compound & system & theory & remark & result \\
\hline
amorphous phase of In-Ga-Zn-O with 2:1:2 cation stoichiometry & O atom (bonded to 2 In and 1 Ga; 2.90 Å from the defect) at interstitial H (charge -1; as H on metal; nearest metals Zn at 1.7 Å, Zn at 1.8 Å, In at 3.0 Å, Ga at 3.0 Å and In at 3.2 Å) & DFT (r2SCAN) & not checked against measurements; a learned potential made the glass; usually not the lowest form at this charge; without the cell's charged background, about 0.2 eV higher per unit of positive charge; with the core hole its sign may differ & initial-state O 1s binding-energy shift (relative to its element's mean in the defect-free film) 0.07 eV; initial-state O 1s binding-energy shift (relative to the same atom without the defect) 0.06 eV \\
gallium zinc oxide (amorphous, 1 Ga per 5 Zn) & O atom (bonded to 4 Zn; to 5 Zn without the defect; 3.00 Å from the defect) at an O vacancy holding two H (charge +2; as one H on metal and a hydroxyl; the missing O was bonded to 1 Ga and 3 Zn; nearest metals Ga at 1.7 Å, Zn at 2.1 Å, Zn at 2.1 Å, Zn at 2.3 Å and Zn at 3.4 Å) & DFT (r2SCAN) & not checked against measurements; a learned potential made the glass; without the cell's charged background, about 0.2 eV higher per unit of positive charge; with the core hole its sign may differ & initial-state O 1s binding-energy shift (relative to its element's mean in the defect-free film) 0.18 eV; initial-state O 1s binding-energy shift (relative to the same atom without the defect) 0.00 eV \\
amorphous In-Ga-Zn oxide (In:Ga:Zn = 3:1:1) & O atom (bonded to 4 In; to 3 In without the defect; 2.93 Å from the defect) at an O vacancy (charge +2; the missing O was bonded to 2 In and 2 Zn; nearest metals In at 2.0 Å, In at 2.2 Å, Zn at 2.6 Å, Zn at 2.9 Å and Zn at 3.1 Å) & DFT (r2SCAN) & not checked against measurements; a learned potential made the glass; includes a lasting rearrangement of the glass; without the cell's charged background, about 0.2 eV higher per unit of positive charge; with the core hole its sign may differ & initial-state O 1s binding-energy shift (relative to its element's mean in the defect-free film) 0.56 eV; initial-state O 1s binding-energy shift (relative to the same atom without the defect) 0.25 eV \\
amorphous In-Zn oxide (In:Zn = 1:2) & O atom (bonded to 2 In and 2 Zn; 3.71 Å from the defect) at an O vacancy holding two H (charge +2; as one H on metal and a hydroxyl; the missing O was bonded to 2 In and 2 Zn; nearest metals Zn at 1.9 Å, In at 2.4 Å, Zn at 2.7 Å, In at 2.7 Å and Zn at 3.1 Å) & DFT (r2SCAN) & not checked against measurements; a learned potential made the glass; without the cell's charged background, about 0.2 eV higher per unit of positive charge; with the core hole its sign may differ & initial-state O 1s binding-energy shift (relative to its element's mean in the defect-free film) -0.19 eV; initial-state O 1s binding-energy shift (relative to the same atom without the defect) -0.05 eV \\
amorphous phase of In-Ga-Zn-O with 1:1:2 cation stoichiometry & O atom (bonded to 2 In and 2 Zn; to 2 In and 1 Zn without the defect; 3.15 Å from the defect) at an O vacancy with one H 4.3 Å away (charge -1; as H on metal; the missing O was bonded to 2 In and 2 Zn; the metals nearest to the vacant site are In at 1.7 Å, Zn at 1.9 Å, Zn at 2.0 Å, Zn at 2.6 Å and Zn at 3.3 Å) & DFT (r2SCAN) & not checked against measurements; a learned potential made the glass; it may ionize in a larger cell; metals trap two of the electrons, and in HSE06 such forms are almost never as stable as charge +1; includes a lasting rearrangement of the glass; without the cell's charged background, about 0.2 eV higher per unit of positive charge; with the core hole its sign may differ & initial-state O 1s binding-energy shift (relative to its element's mean in the defect-free film) -0.10 eV; initial-state O 1s binding-energy shift (relative to the same atom without the defect) 0.52 eV \\
gallium zinc oxide (amorphous, 5 Ga per 1 Zn) & O atom (bonded to 3 Ga; 3.42 Å from the defect) at an O vacancy holding one H (charge -1; as H on metal; the missing O was bonded to 3 Ga and 1 Zn; nearest metals Ga at 1.6 Å, Ga at 1.7 Å, Ga at 2.3 Å, Zn at 2.6 Å and Ga at 3.4 Å) & DFT (r2SCAN) & not checked against measurements; a learned potential made the glass; metals trap two of the electrons; without the cell's charged background, about 0.2 eV higher per unit of positive charge; with the core hole its sign may differ & initial-state O 1s binding-energy shift (relative to its element's mean in the defect-free film) -0.20 eV; initial-state O 1s binding-energy shift (relative to the same atom without the defect) -0.13 eV \\
amorphous Ga2O3 & O atom (bonded to 2 Ga; 2.99 Å from the defect) at an O vacancy holding one H (charge +1; as H on metal; the missing O was bonded to 3 Ga; nearest metals Ga at 1.9 Å, Ga at 2.2 Å, Ga at 2.2 Å, Ga at 3.2 Å and Ga at 3.4 Å) & DFT (r2SCAN) & not checked against measurements; a learned potential made the glass; without the cell's charged background, about 0.2 eV higher per unit of positive charge; with the core hole its sign may differ & initial-state O 1s binding-energy shift (relative to its element's mean in the defect-free film) -0.69 eV; initial-state O 1s binding-energy shift (relative to the same atom without the defect) -0.23 eV \\
amorphous phase of In-Ga-Zn-O with 2:1:3 cation stoichiometry & O atom (bonded to 1 In and 3 Zn; 3.21 Å from the defect) at an O vacancy holding one H (charge -1; as H on metal; the missing O was bonded to 1 In and 3 Zn; nearest metals In at 1.6 Å, Zn at 2.0 Å, Zn at 2.0 Å, Zn at 2.2 Å and Zn at 3.1 Å) & DFT (r2SCAN) & not checked against measurements; a learned potential made the glass; it may ionize in a larger cell; metals trap two of the electrons, and in HSE06 such forms are almost never as stable as charge +1; without the cell's charged background, about 0.2 eV higher per unit of positive charge; with the core hole its sign may differ & initial-state O 1s binding-energy shift (relative to its element's mean in the defect-free film) -0.18 eV; initial-state O 1s binding-energy shift (relative to the same atom without the defect) 0.11 eV \\
indium zinc oxide (amorphous, 2 In per 1 Zn) & O atom (neighbours Zn at 1.90 Å (which has 5 O), In at 2.09 Å (5 O), In at 2.13 Å (6 O), In at 2.25 Å (6 O)), no defects, quench #6 & DFT (r2SCAN) & not checked against measurements; a learned potential made the glass & initial-state O 1s binding-energy shift (relative to its element's mean in the defect-free film) -0.27 eV \\
indium zinc oxide (amorphous, 1 In per 3 Zn) & O atom (bonded to 1 In and 3 Zn; 2.92 Å from the defect) at interstitial H (charge +1; as a hydroxyl; nearest metals Zn at 2.2 Å, Zn at 2.3 Å, Zn at 2.5 Å, Zn at 2.7 Å and Zn at 2.7 Å) & DFT (r2SCAN) & not checked against measurements; a learned potential made the glass; without the cell's charged background, about 0.2 eV higher per unit of positive charge; with the core hole its sign may differ & initial-state O 1s binding-energy shift (relative to its element's mean in the defect-free film) 0.32 eV; initial-state O 1s binding-energy shift (relative to the same atom without the defect) 0.17 eV \\
amorphous phase of In-Ga-Zn-O with 2:3:1 cation stoichiometry & O atom (bonded to 3 In; 2.91 Å from the defect) at interstitial H (charge +1; as a hydroxyl; nearest metals Ga at 2.5 Å, In at 2.7 Å, In at 2.9 Å, Zn at 3.1 Å and Ga at 3.1 Å) & DFT (r2SCAN) & not checked against measurements; a learned potential made the glass; without the cell's charged background, about 0.2 eV higher per unit of positive charge; with the core hole its sign may differ & initial-state O 1s binding-energy shift (relative to its element's mean in the defect-free film) -0.36 eV; initial-state O 1s binding-energy shift (relative to the same atom without the defect) 0.09 eV \\
amorphous phase of In-Ga-Zn-O with 2:1:1 cation stoichiometry & O atom (bonded to 3 In and 1 Ga; 3.95 Å from the defect) at interstitial H (charge -1; as H on metal; nearest metals In at 1.8 Å, In at 1.9 Å, Zn at 2.7 Å, Zn at 3.0 Å and In at 3.2 Å) & DFT (r2SCAN) & not checked against measurements; a learned potential made the glass; usually not the lowest form at this charge; without the cell's charged background, about 0.2 eV higher per unit of positive charge; with the core hole its sign may differ & initial-state O 1s binding-energy shift (relative to its element's mean in the defect-free film) -0.09 eV; initial-state O 1s binding-energy shift (relative to the same atom without the defect) 0.01 eV \\
indium zinc oxide (amorphous, 5 In per 1 Zn) & O atom (bonded to 3 In and 1 Zn; 3.17 Å from the defect) at an O vacancy holding one H (charge -1; as H on metal; the missing O was bonded to 3 In; nearest metals In at 1.7 Å, In at 2.0 Å, In at 2.3 Å, In at 2.9 Å and Zn at 3.4 Å) & DFT (r2SCAN) & not checked against measurements; a learned potential made the glass; the structure isn't a minimum in HSE06; it may ionize in a larger cell; metals trap two of the electrons, and in HSE06 such forms are almost never as stable as charge +1; without the cell's charged background, about 0.2 eV higher per unit of positive charge; with the core hole its sign may differ & initial-state O 1s binding-energy shift (relative to its element's mean in the defect-free film) -0.22 eV; initial-state O 1s binding-energy shift (relative to the same atom without the defect) -0.28 eV \\
gallium zinc oxide (amorphous, 1 Ga per 1 Zn) & O atom (bonded to 1 Ga and 2 Zn; to 2 Ga and 2 Zn without the defect; 3.23 Å from the defect) at interstitial H (charge -1; as a hydroxyl; nearest metals Zn at 2.2 Å, Zn at 2.5 Å, Ga at 2.7 Å, Ga at 2.8 Å and Ga at 3.0 Å) & DFT (r2SCAN) & not checked against measurements; a learned potential made the glass; metals trap two of the electrons; without the cell's charged background, about 0.2 eV higher per unit of positive charge; with the core hole its sign may differ & initial-state O 1s binding-energy shift (relative to its element's mean in the defect-free film) -0.17 eV; initial-state O 1s binding-energy shift (relative to the same atom without the defect) 0.00 eV \\
indium gallium oxide (amorphous, 1 In per 5 Ga) & O atom (neighbours Ga at 1.88 Å (which has 5 O), Ga at 1.90 Å (5 O), Ga at 1.97 Å (4 O); 2.43 Å from the defect) at interstitial H (charge -1; as H on metal; nearest metals Ga at 1.6 Å, Ga at 1.7 Å, Ga at 2.7 Å, Ga at 3.1 Å and Ga at 3.1 Å) & DFT (r2SCAN) & not checked against measurements; a learned potential made the glass; usually not the lowest form at this charge; without the cell's charged background, about 0.2 eV higher per unit of positive charge; with the core hole its sign may differ & initial-state O 1s binding-energy shift (relative to its element's mean in the defect-free film) 0.01 eV; initial-state O 1s binding-energy shift (relative to the same atom without the defect) -0.51 eV \\
indium zinc oxide (amorphous, 1 In per 5 Zn) & O atom (bonded to 4 Zn; 2.64 Å from the defect) at an O vacancy with one H 3.5 Å away (charge -1; as H on metal; the missing O was bonded to 1 In and 3 Zn; the metals nearest to the vacant site are In at 1.6 Å, Zn at 1.9 Å, Zn at 2.6 Å, Zn at 2.6 Å and Zn at 3.0 Å) & DFT (r2SCAN) & not checked against measurements; a learned potential made the glass; metals trap two of the electrons, and in HSE06 such forms are almost never as stable as charge +1; includes a lasting rearrangement of the glass; without the cell's charged background, about 0.2 eV higher per unit of positive charge; with the core hole its sign may differ & initial-state O 1s binding-energy shift (relative to its element's mean in the defect-free film) 0.03 eV; initial-state O 1s binding-energy shift (relative to the same atom without the defect) -0.17 eV \\
indium gallium oxide (amorphous, 2 In per 1 Ga) & O atom (bonded to 3 In; 3.49 Å from the defect) at an O vacancy (charge 0; the missing O was bonded to 2 In and 1 Ga; nearest metals In at 1.9 Å, In at 2.1 Å, Ga at 2.2 Å, In at 3.6 Å and In at 3.6 Å) & DFT (r2SCAN) & not checked against measurements; a learned potential made the glass; it may ionize in a larger cell; with the core hole its sign may differ & initial-state O 1s binding-energy shift (relative to its element's mean in the defect-free film) -0.66 eV; initial-state O 1s binding-energy shift (relative to the same atom without the defect) -0.01 eV \\
amorphous phase of In-Ga-Zn-O with 5:1:3 cation stoichiometry & O atom (bonded to 1 In, 1 Ga and 1 Zn; 2.87 Å from the defect) at an O vacancy holding one H (charge +1; as H on metal; the missing O was bonded to 4 In; nearest metals In at 2.0 Å, In at 2.0 Å, In at 2.3 Å, In at 3.6 Å and In at 3.6 Å) & DFT (r2SCAN) & not checked against measurements; a learned potential made the glass; without the cell's charged background, about 0.2 eV higher per unit of positive charge; with the core hole its sign may differ & initial-state O 1s binding-energy shift (relative to its element's mean in the defect-free film) -0.45 eV; initial-state O 1s binding-energy shift (relative to the same atom without the defect) 0.04 eV \\
amorphous phase of In-Ga-Zn-O with 1:4:1 cation stoichiometry & O atom (bonded to 2 Ga and 1 Zn; 2.75 Å from the defect) at interstitial H (charge -1; as H on metal; nearest metals In at 1.7 Å, Ga at 2.6 Å, In at 2.7 Å, Ga at 2.8 Å and Zn at 2.8 Å) & DFT (r2SCAN) & not checked against measurements; a learned potential made the glass; usually not the lowest form at this charge; without the cell's charged background, about 0.2 eV higher per unit of positive charge; with the core hole its sign may differ & initial-state O 1s binding-energy shift (relative to its element's mean in the defect-free film) 0.31 eV; initial-state O 1s binding-energy shift (relative to the same atom without the defect) -0.15 eV \\
amorphous phase of In-Ga-Zn-O with 1:3:2 cation stoichiometry & O atom (bonded to 1 In, 2 Ga and 1 Zn; 3.99 Å from the defect) at interstitial H (charge +1; as a hydroxyl; nearest metals Zn at 2.2 Å, Zn at 2.4 Å, In at 2.6 Å, Zn at 2.6 Å and Ga at 2.9 Å) & DFT (r2SCAN) & not checked against measurements; a learned potential made the glass; without the cell's charged background, about 0.2 eV higher per unit of positive charge; with the core hole its sign may differ & initial-state O 1s binding-energy shift (relative to its element's mean in the defect-free film) 0.35 eV; initial-state O 1s binding-energy shift (relative to the same atom without the defect) 0.06 eV \\
amorphous phase of In-Ga-Zn-O with 3:2:1 cation stoichiometry & O atom (bonded to 1 In, 1 Ga and 2 Zn; to 1 Ga and 2 Zn without the defect; 2.70 Å from the defect) at an O vacancy holding one H (charge +1; as H on metal; the missing O was bonded to 2 In, 1 Ga and 1 Zn; nearest metals In at 2.0 Å, In at 2.1 Å, Ga at 2.7 Å, Zn at 2.9 Å and Zn at 3.0 Å) & DFT (r2SCAN) & not checked against measurements; a learned potential made the glass; without the cell's charged background, about 0.2 eV higher per unit of positive charge; with the core hole its sign may differ & initial-state O 1s binding-energy shift (relative to its element's mean in the defect-free film) -0.01 eV; initial-state O 1s binding-energy shift (relative to the same atom without the defect) 0.21 eV \\
non-crystalline In$_{2}$O$_{3}$ & O atom (bonded to 3 In; 1.61 Å from the defect) at interstitial H (charge +1; as a hydroxyl; nearest metals In at 2.5 Å, In at 2.6 Å, In at 2.7 Å, In at 2.8 Å and In at 2.9 Å) & DFT (r2SCAN) & not checked against measurements; a learned potential made the glass; without the cell's charged background, about 0.2 eV higher per unit of positive charge; with the core hole its sign may differ & initial-state O 1s binding-energy shift (relative to its element's mean in the defect-free film) 0.22 eV; initial-state O 1s binding-energy shift (relative to the same atom without the defect) 0.48 eV \\
indium zinc oxide (amorphous, 1 In per 1 Zn) & O atom (bonded to 2 In and 2 Zn; 3.65 Å from the defect) at interstitial H (charge +1; as a hydroxyl; nearest metals Zn at 2.5 Å, Zn at 2.5 Å, In at 2.6 Å, Zn at 2.9 Å and Zn at 2.9 Å) & DFT (r2SCAN) & not checked against measurements; a learned potential made the glass; without the cell's charged background, about 0.2 eV higher per unit of positive charge; with the core hole its sign may differ & initial-state O 1s binding-energy shift (relative to its element's mean in the defect-free film) -0.02 eV; initial-state O 1s binding-energy shift (relative to the same atom without the defect) 0.07 eV \\
amorphous InGaZnO4 of low density (5.24 g/cm³) & O atom (bonded to 1 In, 1 Ga and 1 Zn; 3.73 Å from the defect) at interstitial H (charge +1; as a hydroxyl; nearest metals Zn at 2.5 Å, Zn at 2.6 Å, Ga at 3.3 Å, Zn at 3.4 Å and In at 3.4 Å) & DFT (r2SCAN) & not checked against measurements; a learned potential made the glass; includes a lasting rearrangement of the glass; without the cell's charged background, about 0.2 eV higher per unit of positive charge; with the core hole its sign may differ & initial-state O 1s binding-energy shift (relative to its element's mean in the defect-free film) -0.60 eV; initial-state O 1s binding-energy shift (relative to the same atom without the defect) -0.37 eV \\
amorphous phase of In-Ga-Zn-O with 10:1:1 cation stoichiometry & O atom (bonded to 3 In; 2.85 Å from the defect) at an O vacancy with one H 2.1 Å away (charge -1; as H on metal; the missing O was bonded to 3 In and 1 Zn; the metals nearest to the vacant site are In at 1.6 Å, In at 1.8 Å, Zn at 2.4 Å, In at 2.8 Å and In at 3.5 Å) & DFT (r2SCAN) & not checked against measurements; a learned potential made the glass; it may ionize in a larger cell; metals trap two of the electrons, and in HSE06 such forms are almost never as stable as charge +1; without the cell's charged background, about 0.2 eV higher per unit of positive charge; with the core hole its sign may differ & initial-state O 1s binding-energy shift (relative to its element's mean in the defect-free film) -0.30 eV; initial-state O 1s binding-energy shift (relative to the same atom without the defect) 0.14 eV \\
gallium zinc oxide (amorphous, 2 Ga per 1 Zn) & O atom (bonded to 2 Ga and 2 Zn; 3.06 Å from the defect) at interstitial H (charge -1; as H on metal; nearest metals Zn at 1.6 Å, Zn at 1.7 Å, Zn at 2.8 Å, Ga at 3.0 Å and Zn at 3.1 Å) & DFT (r2SCAN) & not checked against measurements; a learned potential made the glass; usually not the lowest form at this charge; without the cell's charged background, about 0.2 eV higher per unit of positive charge; with the core hole its sign may differ & initial-state O 1s binding-energy shift (relative to its element's mean in the defect-free film) 0.39 eV; initial-state O 1s binding-energy shift (relative to the same atom without the defect) -0.05 eV \\
amorphous In-Ga oxide (In:Ga = 1:1) & O atom (bonded to 3 In and 1 Ga; 2.43 Å from the defect) at interstitial H (charge +1; as a hydroxyl; nearest metals In at 2.4 Å, Ga at 2.4 Å, Ga at 2.5 Å, In at 2.6 Å and In at 3.8 Å) & DFT (r2SCAN) & not checked against measurements; a learned potential made the glass; without the cell's charged background, about 0.2 eV higher per unit of positive charge; with the core hole its sign may differ & initial-state O 1s binding-energy shift (relative to its element's mean in the defect-free film) -0.23 eV; initial-state O 1s binding-energy shift (relative to the same atom without the defect) 0.01 eV \\
amorphous In-Ga-Zn oxide (In:Ga:Zn = 1:3:6) & O atom (bonded to 1 Ga and 2 Zn; 2.69 Å from the defect) at an O vacancy with one H 4.0 Å away (charge -1; as H on metal; the missing O was bonded to 2 Ga and 2 Zn; the metals nearest to the vacant site are Ga at 1.3 Å, Zn at 1.8 Å, Zn at 2.0 Å, Zn at 3.1 Å and Ga at 3.6 Å) & DFT (r2SCAN) & not checked against measurements; a learned potential made the glass; metals trap two of the electrons, and in HSE06 such forms are almost never as stable as charge +1; includes a lasting rearrangement of the glass; without the cell's charged background, about 0.2 eV higher per unit of positive charge; with the core hole its sign may differ & initial-state O 1s binding-energy shift (relative to its element's mean in the defect-free film) -0.47 eV; initial-state O 1s binding-energy shift (relative to the same atom without the defect) 0.01 eV \\
indium gallium oxide (amorphous, 1 In per 2 Ga) & O atom (bonded to 1 In and 2 Ga; 3.10 Å from the defect) at interstitial H (charge -1; as a hydroxyl; nearest metals Ga at 2.5 Å, In at 2.7 Å, Ga at 2.8 Å, Ga at 3.0 Å and In at 3.1 Å) & DFT (r2SCAN) & not checked against measurements; a learned potential made the glass; metals trap two of the electrons, and in HSE06 such forms are almost never as stable as charge +1; without the cell's charged background, about 0.2 eV higher per unit of positive charge; with the core hole its sign may differ & initial-state O 1s binding-energy shift (relative to its element's mean in the defect-free film) -0.01 eV; initial-state O 1s binding-energy shift (relative to the same atom without the defect) -0.08 eV \\